Simulation summary

In₆SSe₅ (#8) | PBE+D3(BJ) | atomic volume 28.5 Å3/atom
PbCl2-type thorium(IV) sulfide (#62), iodine on the sulfur site (12-fold site), 1 of 16 replaced | vdW-DF-cx | calculated largest eigenvalue gap in the neighborhood of the Fermi level 1.120 eV | calculated energy separation between the highest filled and lowest empty states 0.000 eV
MgFeB4 (P6/mmm) | GGA-PBEsol | magnetic moment per atom 0.35 Bohr magnetons per atom
AsPTa (#12) | PET-OMat-S (machine-learned potential) | modulus of rigidity (Hill average) 76.90 GPa | E_VRH 192.6 GPa
Ge₅Si₃Sn₂ (#8), neutral antisite germanium on the silicon sublattice (site 2 of 3), 30-atom supercell, elemental reference states | SevenNet-l3i5 (machine-learned potential) | formation enthalpy -0.14 eV
α-stannous oxide, atomically thin sheet, 3 ML | r2SCAN+D3(BJ) | cleavage energy 0.50 J m⁻²
Ga₄SSe₃ (#156), neutral hydrogen interstitial, 32-atom simulation cell, +2% equibiaxial strain parallel to (0001) | PBE+D3(BJ) | maximum atomic displacement in the host lattice 0.530 Å
Ba2ZrHfO6 (P4/mmm), Cl substituting for O (next to 1 Hf and 1 Zr), 16.7% Cl | GGA-PBE (remark: doubtful) | total magnetic moment per cell 0.135 Bohr magnetons | maximum local spin moment 0.038 Bohr magnetons
AlTaO₄ (aluminium tantalate) (#12), (001)-oriented surface, 6.2 Å slab | PBE0@PBE | calculated VBM–CBM gap 6.89 eV
Bi₂O₂Se (bismuth oxyselenide) (#139), (101)-oriented surface, 11.2 Å slab | HSEsol | calculated smallest direct gap 2.171 eV
C₂I₂LaY (#8) | PBE+D3(BJ) | a-axis length 7.387 Å | lattice constant b 3.973 Å | c-axis lattice parameter 10.57 Å | mass per unit volume 5.423 g/cm^3 | mean nearest-neighbour (NN) spacing 2.301 Å | angle between the a and c axes of the conventional cell 93.56 deg
NaFeO2 (C2/m) | GGA-PBE | a-axis length 5.373 Å | lattice constant b 3.013 Å | c-axis lattice parameter 5.664 Å
CGeSi₂ (112̄0) (#160), 10.0 Å slab | PET-MAD-S 1.6 (machine-learned potential) (remark: doubtful: the cells may differ in a second way, such as a distortion that only some of them made, so their differences needn't come from the stated change) | γ_surf 0.55 J m⁻²
C40 vanadium disilicide (#180) | GGA-PBEsol | formation energy from the elements -0.59 eV per atom; vs experiment: formation enthalpy -0.43364 eV/atom (298 K)
tantalum tungsten sulfide TaWS₄, atomically thin sheet | GGA-PBEsol | E_vac − E_F 5.87 eV
CdV₂O₆ (cadmium metavanadate) (#12), (010)-oriented surface, 7.2 Å slab | HSE | calculated VBM–CBM gap 4.31 eV
Co-Rh-Al compound CoRhAl₆ (#187), tin on the aluminum site (next to 3 Rh), 1 of 24 replaced | GGA-PBE | density of states within about 0.4 eV of the Fermi energy 0.275 states/eV per atom
PtInGa (F-43m), (110) surface, 11.1 Å film | GGA-PBEsol | calculated VBM–CBM gap 0.00 eV
O₄PbSi (#31) | MACE-MPA-0+D3(BJ) (machine-learned potential) | formation energy from the elements -1.79 eV per atom
RuCuAl4 (P4/mmm), neutral Ru-on-Cu antisite, 24-atom cell, from the pure elements | PET-OMAD-S (machine-learned potential) | formation enthalpy -1.62 eV
Al2NP (P3m1), (11-20) surface, 8.6 Å film | DFT-LDA (remark: doubtful: it includes the strain energy of another functional's geometry) | γ_surf 0.50 J m⁻²
NbO₁₀P₂Ta (#99) | PW91 (remark: doubtful) | hole effective mass (harmonic mean over directions) 1.931 m₀
HgZnSeTe (P3m1), (11-20) surface, 8.6 Å film | PBE+D3 | electron affinity 4.03 eV
gallium aluminum arsenide GaAl₂As₃ (#119), (100)-oriented surface, 10.1 Å slab | GGA-PBEsol | E_vac − E_VBM 5.22 eV